Ag<sub>2</sub>CdSiTeSe<sub>3</sub> [Cm] was studied in r2SCAN meta-GGA, where its refractive index for polarisation parallel to the b-axis equals 2.747, its refractive index for light polarized at θ = 49° from z and φ = 180° from x equals 2.765 and its refractive index for light polarized at θ = 41° from z and φ = 0° from x equals 2.833.
Within r2SCAN meta-GGA, MgBeTe<sub>2</sub> (magnesium beryllium telluride) [Pmn2<sub>1</sub>] is found to have a n (E ∥ a) of 2.438, a refractive index for polarisation parallel to the b-axis of 2.449 and a n<sub>c</sub> of 2.432.
Within r2SCAN meta-GGA, Cu<sub>2</sub>B<sub>2</sub>SeS<sub>3</sub> [C2] is found to have a refractive index for light polarized at θ = 86° from z and φ = 0° from x of 2.802, a refractive index for polarisation parallel to the b-axis of 2.837 and a refractive index for light polarized at θ = 4° from z and φ = 180° from x of 2.887.
Within r2SCAN meta-GGA, Y<sub>2</sub>CrO<sub>6</sub> (yttrium chromium oxide) [I-42m] is found to have an ordinary refractive index of 2.022 and a n<sub>c</sub> of 1.997.
NH<sub>4</sub>AgMoS<sub>4</sub> [I-4] was studied in r2SCAN meta-GGA, where its ordinary refractive index equals 2.274 and its n<sub>c</sub> equals 2.542.
MgZn<sub>2</sub>S<sub>3</sub> (magnesium zinc sulfide) [Cmc2<sub>1</sub>] was studied in r2SCAN meta-GGA, where its n (E ∥ a) equals 2.175, its refractive index for polarisation parallel to the b-axis equals 2.175 and its n<sub>c</sub> equals 2.200.
Lu<sub>3</sub>Y<sub>13</sub>O<sub>24</sub> (lutetium yttrium oxide) [P1] was studied in r2SCAN meta-GGA, where its refractive index for light polarized at θ = 66° from z and φ = 62° from x equals 1.942, its refractive index for light polarized at θ = 38° from z and φ = −63° from x equals 1.943 and its refractive index for light polarized at θ = 63° from z and φ = 165° from x equals 1.944.
Within r2SCAN meta-GGA, ferroelectric CsH<sub>2</sub>PO<sub>4</sub> is found to have a refractive index for polarisation parallel to the b-axis of 1.510, a refractive index for light polarized at θ = 1° from z and φ = 180° from x of 1.517 and a refractive index for light polarized at θ = 89° from z and φ = 0° from x of 1.535. When CsH2PO4 (P21/m) is measured, the refractive index is 1.508 (at 589 nm, least principal value, optical microscopy).
Mg3Si2O5(OH)4 [P31m] was studied in r2SCAN meta-GGA, where its ordinary refractive index equals 1.567 and its n<sub>c</sub> equals 1.561. Experiment gives Mg3Si2O5(OH)4 (antigorite) a refractive index of 1.57 (at 589 nm, single value for birefringent crystal). Experiment gives Mg3Si2O5(OH)4 (serpentine) a refractive index of 1.555 (at 589 nm, aggregate mean).
Within r2SCAN meta-GGA, Ba<sub>2</sub>ZrTiN<sub>4</sub> (barium zirconium titanium nitride) [P4mm] is found to have an ordinary refractive index of 2.714 and a n<sub>c</sub> of 2.599.
YP3O9 [Cc] was studied in r2SCAN meta-GGA, where its refractive index for light polarized at θ = 16° from z and φ = 0° from x equals 1.548, its refractive index for polarisation parallel to the b-axis equals 1.556 and its refractive index for light polarized at θ = 74° from z and φ = 180° from x equals 1.572.
Within r2SCAN meta-GGA, Ca4AsNSe [No. 107] is found to have an ordinary refractive index of 2.575 and a n<sub>c</sub> of 2.481.
MgZn<sub>2</sub>Te<sub>3</sub> (magnesium zinc telluride) [Cc] was studied in r²SCAN and r²SCAN+rVV10, where its refractive index for polarisation parallel to the b-axis equals 2.588, its refractive index for light polarized at θ = 69° from z and φ = 0° from x equals 2.590 and its refractive index for light polarized at θ = 21° from z and φ = 180° from x equals 2.599.
Within r2SCAN meta-GGA, CdIn<sub>2</sub>Se<sub>4</sub> (cadmium indium selenide) [I-42m] is found to have an ordinary refractive index of 2.620 and a n<sub>c</sub> of 2.582.
Within r2SCAN meta-GGA, BaLaZnNbO<sub>6</sub> [P1] is found to have a refractive index for light polarized at θ = 18° from z and φ = 139° from x of 2.179, a refractive index for light polarized at θ = 75° from z and φ = −75° from x of 2.191 and a refractive index for light polarized at θ = 81° from z and φ = 18° from x of 2.219.
Within r2SCAN meta-GGA, SnSe2 [I-42d] is found to have an ordinary refractive index of 2.594 and a n<sub>c</sub> of 2.731. Experiment gives SnSe2 (P-3m1) a refractive index of 3.26 (in the basal plane) and a refractive index of 2.88 (along c).
NaLiCO3 [P-62m] was studied in r2SCAN meta-GGA, where its ordinary refractive index equals 1.541 and its n<sub>c</sub> equals 1.399.
LaAg<sub>2</sub>BiO<sub>2</sub>S<sub>2</sub> [P4mm] was studied in r2SCAN meta-GGA, where its ordinary refractive index equals 2.839 and its n<sub>c</sub> equals 2.713.
Within r2SCAN meta-GGA, RbBrO3 [R3m] is found to have an ordinary refractive index of 1.696 and a n<sub>c</sub> of 1.564.
GaZrSbO6 [P42nm] was studied in r2SCAN meta-GGA, where its ordinary refractive index equals 2.025 and its n<sub>c</sub> equals 2.143.
Within r²SCAN and r²SCAN+rVV10, K2SrCdSb2 [Pmc21] is found to have a n (E ∥ a) of 3.066, a refractive index for polarisation parallel to the b-axis of 2.698 and a n<sub>c</sub> of 3.029.
Ba<sub>2</sub>YInSe<sub>5</sub> (barium yttrium indium selenide) [Cmc2<sub>1</sub>] was studied in r²SCAN and r²SCAN+rVV10, where its n (E ∥ a) equals 2.520, its refractive index for polarisation parallel to the b-axis equals 2.429 and its n<sub>c</sub> equals 2.459.
Within r2SCAN meta-GGA, ZnO (zinc oxide) [P6<sub>3</sub>mc] is found to have an ordinary refractive index of 2.115 and a n<sub>c</sub> of 2.118. Experiment gives ZnO (wurtzite, P63mc) a refractive index of 2 (in the basal plane, wavelength within 546-633 nm). Experiment gives ZnO (zincite, P63mc) a refractive index of 2.029 (at 589 nm, along c).
Within r2SCAN meta-GGA, Zr2(AsO4)2(SO4) [Cc] is found to have a refractive index for light polarized at θ = 16° from z and φ = 0° from x of 1.669, a refractive index for polarisation parallel to the b-axis of 1.700 and a refractive index for light polarized at θ = 74° from z and φ = 180° from x of 1.701.